DFT results

Calculations on KAlSb4 in Pnma (elements: Al and K) with r2SCAN yield a lowest Al–K antisite pair formation energy of 4.40 eV.